Calculated properties

When γ-titanium aluminide (space group P4/mmm) is calculated with DFT (r2SCAN), the calculated density is 3.870 g/cc, the mean NN distance is 2.812 Å, the unit cell dimension a is 2.812 Å, the lattice constant c is 4.061 Å and the mean Ti-site bond distance (CN = 12) is 2.832 Å. Experimentally, TiAl (tetragonal P4/mmm) has a = 2.826, c = 4.074 Å (phase in multiphase Dy-doped Ti-Al alloy, XRD Rietveld refinement). Experimentally, TiAl (γ, L1_0, P4/mmm) has a density of 3.837 g/cm³.

When scandium niobate (space group P-4m2) is calculated with DFT-PBE, the calculated density is 5.149 g/cc, the mean NN distance is 2.015 Å, the unit cell dimension a is 3.516 Å, the lattice constant c is 5.266 Å and the mean Sc-site bond distance (CN = 4) is 2.056 Å.

When Ga2AlBP4 (space group Pmm2) is calculated with r2SCAN+D3(BJ), the calculated density is 2.897 g/cc, the mean NN distance is 2.098 Å, the unit cell dimension a is 3.703 Å, the lattice constant b is 7.131 Å, the lattice constant c is 6.537 Å and the P-site bond distance averaged over the first neighbor shell is 2.111 Å.

We ran rev-vdW-DF2 on C3GeSn4 (space group P3m1) and found that its calculated density is 6.382 g/cc, its mean NN distance is 2.262 Å, its unit cell dimension a is 3.703 Å, its lattice constant c is 12.78 Å and its Sn-site bond distance averaged over the first neighbor shell is 2.238 Å.

We ran DFT-PBEsol on LiF (space group Fm-3m) and found that its calculated density is 2.686 g/cc, its mean NN distance is 2.002 Å, its unit cell dimension a is 4.003 Å and its mean Li-site bond distance (CN = 6) is 2.002 Å. In experiments on it, the density is 2.635 g/cm³ (cubic, 293 K) and a = 4.02 Å (sodium chloride structure, 298 K).

We ran DFT (r2SCAN) on indium(III) phosphide (space group P-6m2) and found that its calculated density is 5.604 g/cc, its mean NN distance is 2.790 Å, its unit cell dimension a is 3.828 Å, its lattice constant c is 3.404 Å and its minimum In–neighbor distance d_min is 2.790 Å. When InP (cubic -43m, F-43m) is measured, the density is 4787 kg/m³.

We ran PBE+D3(BJ) on S3SeSn2 (space group P2/m) and found that its calculated density is 4.924 g/cc, its mean NN distance is 2.603 Å, its unit cell dimension a is 6.412 Å, its lattice constant b is 3.708 Å, its lattice constant c is 11.70 Å and its conventional unit-cell parameter β is 90.28 °.

When AgBr6Cs2P (space group P4/mmm) is calculated with DFT (r2SCAN), the calculated density is 4.596 g/cc, the mean NN distance is 2.851 Å, the unit cell dimension a is 5.321 Å, the lattice constant c is 11.28 Å and the mean Ag-site bond distance (CN = 4) is 2.661 Å.